Crystal; Symmetry; Method; Remark; Direct optical absorption onset E_onset at 1 μm⁻¹ [eV]; Calculated energy difference ΔE (absorption onset minus band gap) [eV]; Direct optical absorption onset E_onset at 10 μm⁻¹ [eV]; Linear absorption coefficient (direct transitions, 589 nm) [per μm]; Maximum theoretical PV efficiency for a 0.5-micrometer-thick absorber (direct absorption only) [%]
C15H18N2O4S; P-1; r2SCAN+rVV10 shifted to the HSE06 gap; -; 3.83; 0.04; 3.83; 0.00; 0.2
K3Al2P3O12; Pna2_1; r2SCAN shifted to the HSE06 gap; -; 7.48; 1.19; 8.83; 0.00; 0.0
Rb2PtHgH6; P-3m1; r2SCAN+rVV10 shifted to the HSE06 gap; -; 4.06; 1.18; 4.32; 0.00; 1.0
SrBi2SnO6; R3; r2SCAN shifted to the HSE06 gap; -; 4.14; 0.05; 4.18; 0.00; 0.0
MgAu2F8; P21/c; r2SCAN shifted to the HSE06 gap; -; 4.30; 0.12; 6.06; 0.00; 0.0
PH2F3; Cmc2_1; r2SCAN+rVV10 shifted to the HSE06 gap; -; 8.63; 0.07; 9.27; 0.00; 0.0
Ho2ZnS4; Pnma; r2SCAN shifted to the HSE06 gap; 4f levels left out; 3.79; 0.45; 4.20; 0.00; 0.7
K4(CO3)2·3H2O; C2/c; r2SCAN+rVV10 shifted to the HSE06 gap; -; 7.64; 1.46; 8.22; 0.00; 0.0
NaCaMoF6; P-31c; r2SCAN+U shifted to the HSE06 gap; -; 6.71; 2.14; 7.90; 0.00; 0.0
WLi3F7; R3m; r2SCAN+U shifted to the HSE06 gap; -; 6.89; 3.59; 7.43; 0.00; 0.2
CrGaNiO4; P4_122; r2SCAN+U shifted to the HSE06 gap; -; 4.69; 0.21; 5.02; 0.00; 0.0
SiC3H9Cl; P2_1/m; r2SCAN+rVV10 shifted to the HSE06 gap; -; 7.37; 0.06; 8.39; 0.00; 0.0